{"compound": "fcc Ru", "lab value": "Ru (phase not stated): bulk modulus 314.7 GPa (single crystal, 73 K, Reuss value from single-crystal elastic constants)", "method": "PBEsol", "compression modulus [GPa]": 343}